{"compound": "FePdPt₉Cr₂Te₂₀", "space_group": "P3m1, trigonal", "method": "r2SCAN", "volume [Å³/atom]": 25.5}
{"compound": "BaSr₅As₃", "space_group": "Cm, monoclinic", "method": "r2SCAN", "volume [Å³/atom]": 44.6}
{"compound": "NaAuHfO₃", "space_group": "Pmma, orthorhombic", "method": "r2SCAN", "volume [Å³/atom]": 14.8}
{"compound": "ZrGe₇", "space_group": "Pmma, orthorhombic", "method": "r2SCAN", "volume [Å³/atom]": 22.0}